DFT results

crystal; symmetry; method; remark; maximum magnetic moment on an individual atom [μ_B]; saturation magnetization [T]; energy change from FM to the most stable non-FM ordering [meV per magnetic atom]
NaNi2H3S2O10; C2/m, #12; r2SCAN+U; the magnetic order is undecided; 1.71; 0.26; 0.0
HgReCl6; R-3, #148; r2SCAN+rVV10; -; 1.70; 0.00; -34.2